Calculated properties

## IrB (space group P-6m2)
DFT-r2SCAN results
interband ε$_{2}$ averaged over 800–2500 nm: 32